DFT results

- AgAl₄Au₅ [Immm]: r2SCAN colour CIELAB (L*) 86, colour CIELAB (a*) 0.00, colour CIELAB (b*) 1, colour CIELAB (C*) 1
- PdSn₃Y [Cmmm]: r2SCAN colour CIELAB (L*) 81, colour CIELAB (a*) 0.00, colour CIELAB (b*) 2, colour CIELAB (C*) 2
- FTaTi [Cm]: r²SCAN+rVV10 colour CIELAB (L*) 74, colour CIELAB (a*) -2, colour CIELAB (b*) -3, colour CIELAB (C*) 3
- YInAl [P-6m2]: r2SCAN colour CIELAB (L*) 79, colour CIELAB (a*) -3, colour CIELAB (b*) -2, colour CIELAB (C*) 3
- Zr6CO [R32]: r2SCAN colour CIELAB (L*) 77, colour CIELAB (a*) 0.00, colour CIELAB (b*) 3, colour CIELAB (C*) 3
- PdAl [P213]: r2SCAN colour CIELAB (L*) 75, colour CIELAB (a*) 11, colour CIELAB (b*) 4, colour CIELAB (C*) 12
- B₂In₅Pt₆ [P-62m]: r2SCAN colour CIELAB (L*) 76, colour CIELAB (a*) -1, colour CIELAB (b*) -3, colour CIELAB (C*) 3
- Tl4Sn5Sb8Se24 [C2/m]: r²SCAN+rVV10 colour CIELAB (L*) 72, colour CIELAB (a*) 0.00, colour CIELAB (b*) -4, colour CIELAB (C*) 4